transition-state theory on r²SCAN-D4//PBE0-D3(BJ) gives the gas-phase reaction HfCp2Cl2 + H2O → HfCp2Cl(OH) + HCl (remark: not checked against measurements; the saddle lies below the separated products; the barrier from the reactants' complex may be much higher) a log10 of the pseudo-first-order rate coefficient (s⁻¹) at 200 °C under 100 Pa of the co-reactant of -0.5, a log10 of the pseudo-first-order rate coefficient (s⁻¹) at 300 °C under 100 Pa of the co-reactant of -0.1 and a log10 of the pseudo-first-order rate coefficient (s⁻¹) at 400 °C under 100 Pa of the co-reactant of 0.3. r2SCAN meta-GGA predicts that Cl on O's site in amorphous InGaZnO4 of low density (4.75 g/cm³) (charge +1, as a chloride ion, with Cl bonded to Ga at 2.26 Å, Zn at 2.42 Å) (remark: a learned potential made the glass) has a maximum harmonic wavenumber ν̃_max of the defect atoms, host held fixed of 269 cm^-1 and a net Bader charge of that chlorine atom of -0.61 e. PBEsol on HSE06 geometries gives Cr at the Ga position in monoclinic gallium(III) oxide (charge 0, spin 3/2, on the Ga site with 6 O at a mean 2.00 Å, about Cs symmetry, nucleus: O with 2 Ga at 1.83 Å and 1 Cr at 1.96 Å, 1.96 Å from the atom with the most spin) an a_iso(¹⁷O) of 3.66 MHz, a uniaxial hyperfine constant b of the oxygen-17 nucleus (A∥ = a + 2b) of -1.49 MHz, a CQ(¹⁷O) of 6.28 MHz and a site spin magnetisation (Voronoi-cell integration) of 0.042 electrons. optB88-vdW//rev-vdW-DF2 gives CH3Br adspecies on the Si termination of Mo3Si(110) (remark: the same calculation in rev-vdW-DF2 missed its lab check on binding energies) an adsorption free energy in the harmonic approximation at 200 °C and 10 Pa of 0.50 eV, an adsorption free energy in the harmonic approximation at 300 °C and 10 Pa of 0.72 eV and an adsorption free energy in the harmonic approximation at 400 °C and 10 Pa of 0.93 eV. r2SCAN meta-GGA gives substitutional Sn at the Al site of the Σ5 (310)[001] symmetric tilt grain boundary in CsCl-type RuAl (area per solute atom of 0.84 nm²) (remark: not checked against measurements) a Rice-Wang strengthening energy per solute atom (positive = strengthening, negative = embrittling), solute in its most stable site on either fracture surface of -1.06 eV, an areal change in separation energy caused by the solute, for the most favorable site on either fracture surface of -0.20 J/m2 and an E_seg^FS (substitutional in bulk RuAl → lowest-energy site on either fracture surface, negative = bound) of -1.11 eV. RPBE ΔSCF on r²SCAN+rVV10 geometries gives a Co atom (bonded to 5 C and Co; one of 2 alike) of gaseous dicobalt octacarbonyl (Co2(CO)8) (in the isolated-molecule limit) (remark: less sure for a transition metal in a compound) a core-level Co 2p3/2 binding-energy shift (relative to Co bonded to 7 C in gaseous CoCp(CO)2) of 0.79 eV. r²SCAN+rVV10 predicts that acetic acid adsorbed on bare α-Al2O3(0001) (coverage 0.73 × 10¹⁴ cm⁻², molecular state) (remark: at best metastable, as a reacted form is lower in r2SCAN+rVV10) has a length of the shortest adsorbate-to-surface O-Al bond of 1.87 Å, a largest C-O bond length change upon adsorption of -0.036 Å, a largest-magnitude change in C-C bond length on adsorption (signed) of -0.023 Å and a largest C-H bond length change upon adsorption of 0.010 Å. HISS gives Sb on Si's site next to Se on Si's site in diamond cubic Si (Fd-3m) (net spin 0 μB at charge +1 and 1 μB at charge 0) (remark: it has rearranged away from the named sites) a ΔQ (+1/0) of 0.86 amu^½ Å and a largest single-atom relaxation between charge states +1 and 0 of 0.08 Å. r²SCAN on r²SCAN+rVV10 geometries gives a C atom (in C11H24N3Zr, which has no bond to the surface; bonded to 3 H and N; C-N 1.44 Å) of reacted ZrCp(NMe2)3 (turned into C11H24N3Zr (with H from the slab, with no bond to the surface)) on Ru(0001), with a full layer of H in fcc hollows (coverage 0.99 per nm²) (remark: other products may be lower; the hole is probably overscreened in this small cell; a charge-transfer final state, so the main line may lie higher) a Bader charge of C with the core hole (hole charge included) of -0.76 e and an adsorbate's uptake of Bader electrons in response to core ionisation (overstates the charge transfer) of 0.49. r²SCAN+rVV10 predicts that sphalerite-type GaN with Ca and Zr occupying 25% and 25% of the cation sublattice, respectively (fully relaxed Ga24Ca12Zr12N48 supercell, one special quasi-random structure) has an average effective coordination number of N of 3.5 and an average bond distance of N to its bonded neighbors of 2.033 Å. PBE0-D3(BJ)//ωB97X-D3(BJ) predicts that the gas-phase dissociation SnF4(OMe2) → SnF3(OMe2) + F (remark: not checked against measurements) has a bond cleavage energy at 0 K of 4.58 eV. PBE0-D3(BJ)//ωB97X-D3(BJ) predicts that the gas-phase dissociative ionization e⁻ + InMe(NMe3) → InMe + NMe3⁺ + 2 e⁻ (remark: not checked against measurements) has a thermochemical onset at 0 K of 8.03 eV. ωB97M-V/C-PCM//B3LYP-D4 with no outer waters and a literature proton hydration energy predicts that the aqueous equilibrium [VOF4(H2O)]⁻ ⇌ [VOF4(OH)]²⁻ + H⁺ (remark: the same calculation in ωB97M-V/SMD missed its lab check) has an acid dissociation constant (pKa) at 25 °C of 13.8. r²SCAN+rVV10 predicts that β-Si3N4(0001) with 6.0 F and 6.0 NH per nm² and adsorbed CO (coverage 0.67 × 10¹⁴ cm⁻², molecular state) has an energy cost of deforming the surface to its adsorbed geometry of 0.01 eV, a ΔE_def of the adsorbate of 0.00 eV, an E_int between the deformed adsorbate and surface of -0.19 eV, a nonlocal vdW term of the adsorption energy of -0.10 eV, a ΔE_ZPE on adsorption of 0.02 eV and a highest harmonic ν̃ of the adsorbate of 2209 cm^-1. HSE06 on r²SCAN geometries gives an O atom (bonded to 1 Ga and 3 Zn; 2.83 Å from the defect) at an O vacancy holding one H (charge -1; as H on metal; the missing O was bonded to 2 Ga and 1 Zn; nearest metals Ga at 1.4 Å, Zn at 1.5 Å, Ga at 2.1 Å, Zn at 3.1 Å and Ga at 3.3 Å) in amorphous Ga-Zn oxide (Ga:Zn = 2:1) (remark: such values missed their lab check; a learned potential made the glass; metals trap two of the electrons, and in HSE06 such forms are almost never as stable as charge +1) a ¹⁷O quadrupole coupling C_Q (eQV_zz/h) of -2.04 MHz. harmonic transition-state theory on RPBE//rev-vdW-DF2 gives bond scission in MoO2(NH2)Br* to give MoO2Br* and NH2* on a β-Mo2N(001) slab terminated by Mo and N atoms a base-10 logarithm of the forward reaction rate constant in s⁻¹ at 200 °C of 3.8, a base-10 logarithm of the forward reaction rate constant in s⁻¹ at 300 °C of 5.5, a base-10 logarithm of the forward reaction rate constant in s⁻¹ at 400 °C of 6.6 and a log10 of the reverse reaction rate per site in s⁻¹ at unit coverages and 300 °C of 11.3.